DFT results

Task: estimate the r2SCAN+rVV10 result for Ni on Mo's site in 2H-MoTe2 (space group P63/mmc) (remark: this charge state isn't settled).
Answer: Bader charge of the Ni atom (defect charge 0) 0.07 e, Bader charge of the Ni atom (defect charge -1) 0.06 e and Bader charge of the Ni atom (defect charge -2) 0.04 e